Task: estimate the BEEF-vdW result for a 2D slab of FeTaTe3 (P21/m) (2 layers).
Answer: E_vac − E_F 4.96 eV

Q: What does HSE06 give for a (001) film of Fe2Pd6Ag (about 8 Å thick (on the ordered crystal's own axes), with Co for the outermost Fe)?
A: The E_vac − E_F is 4.44 eV.

Q: What does r2SCAN+rVV10 give for NiCu4(110) (I4/m) (7.9 Å film)?
A: The E_vac − E_F is 4.52 eV.

Task: estimate the r2SCAN result for a slab cut parallel to the (110) plane of MgSc3Ir2 (about 9 Å thick (on the ordered crystal's own axes)).
Answer: E_vac − E_F 3.73 eV

Q: What does HSE06 give for a (110) film of MgLaNiAl (about 8 Å thick (on the ordered crystal's own axes), with Tl for the outermost Al)?
A: The E_vac − E_F is 4.02 eV.

Task: estimate the r2SCAN+rVV10 result for CaNiIn2(001) (Cmcm) (7.5 Å film).
Answer: E_vac − E_F 4.01 eV

Q: What does r2SCAN+SOC give for Y4SnTe4(010) (C2/m) (6.4 Å film)?
A: The E_vac − E_F is 3.88 eV.

Q: What does PBEsol give for Ti2CoCu(110) (Fm-3m) (8.4 Å film)?
A: The E_vac − E_F is 4.12 eV.

Task: estimate the MS1 result for the (010) surface of Ti3Sn (Cmcm) (15.6 Å film).
Answer: E_vac − E_F 3.97 eV

Q: What does HSE06 give for IrRh4(110) (I4/m) (4.2 Å film)?
A: The E_vac − E_F is 4.24 eV.

Q: What does PBEsol give for a (001) film of MgY2Se3 (about 9 Å thick (on the ordered crystal's own axes))?
A: The E_vac − E_F is 2.40 eV.

Task: estimate the vdW-DF-C09 result for a slab cut parallel to the (100) plane of Fe2RhAu (about 8 Å thick ({110} on the underlying tetragonal axes), with Ag for the outermost Au).
Answer: E_vac − E_F 4.41 eV